Calculated properties

[rSCAN] ZrSn3S8, sheet, -1.2% biaxial strain in its plane: calculated energy gap = 1.10 eV
[GGA-PBE] ordered Mg0.5Zn0.5SnO3 (space group R3, No. 146), (0001) biaxial strain, ε = -1.5%: calculated energy gap = 2.19 eV
[HSE] ScAgCs2Cl6 (space group Fm-3m, No. 225): calculated energy gap = 4.94 eV
[DFT-LDA] AlYB2N4 (space group P3m1, No. 156): calculated energy gap = 0.46 eV
[HSE] Pb2ZrTiO6 (space group P4mm), -3% biaxial strain in the (001) plane: calculated energy gap = 2.97 eV
[GGA-PBEsol] ordered Hf0.5Zr0.5SiO4 (space group Amm2, No. 38), at a pressure of 1.5 GPa: calculated energy gap = 2.63 eV
[GGA-PBEsol] NiPtCoFe (space group Pmmm, No. 47), shear strain of +3.6% between the [001] and [010] directions: calculated energy gap = 0.00 eV
[GW (G0W0@LDA)] Al2ScN3 (space group P3m1, No. 156), (0001) biaxial strain, ε = +2%: calculated energy gap = 4.05 eV